First-principles data

## amorphous multicomponent oxide with In, Ga and Zn cations in a mole ratio of 1:3:6, Ga atom (with a share of the trapped electrons; neighbours O at 1.88, 1.91 and 1.92 Å; nearest metal Zn at 2.56 Å; 1.56 Å from the defect) at an O vacancy (charge 0; the missing O was bonded to 1 Ga and 3 Zn; nearest metals Zn at 1.4 Å, Ga at 1.6 Å, Zn at 2.4 Å, Zn at 2.6 Å and Zn at 3.3 Å)
r2SCAN results
remark: a learned potential made the glass; includes a lasting rearrangement of the glass
change in atomic-sphere s occupancy Δn_s (same atom, with the defect minus without): 0.09

## gas-phase oxidative addition Rh(EtCp)(CO) + CH3CH2I → Rh(C2H5)(EtCp)I(CO)
transition-state theory with Eckart tunneling on PBE0-D3(BJ)//ωB97X-D3(BJ) results
remark: the same calculation in ωB97M-V missed its lab check on rates; overstated, as the saddle lies below the reactants; may be far slower at low pressure; backside and radical paths weren't searched
log₁₀[k_∞(100 °C)/(cm³ molec⁻¹ s⁻¹)]: -12.2
log₁₀[k_∞(200 °C)/(cm³ molec⁻¹ s⁻¹)]: -13.0
log₁₀[k_∞(300 °C)/(cm³ molec⁻¹ s⁻¹)]: -13.4
log₁₀[k_∞(400 °C)/(cm³ molec⁻¹ s⁻¹)]: -13.8

## amorphous Ta2O5 with 4.7 OH per nm², band of the bend of OH bonded to Ta (the 3rd highest in wavenumber of 3 such; one mode per cell), 1.3 nm² cell
rev-vdW-DF2 results
remark: not checked against measurements; one small patch, and a learned potential made the glass; less sure, as it couples to atoms that were held
infrared intensity per cell for polarization perpendicular to the surface: 50 km/mol

## cyclo[CCH(O)CH₂CH₂CHCHCH₂CH₂](ads) + O(ads) → cyclo[CCH(O)CH₂CH₂CCHCH₂CH₂](ads) + OH(ads) on Rh(100)
rev-vdW-DF2 results
remark: not checked against measurements
ΔE of reaction with adsorbates at infinite separation: -0.34 eV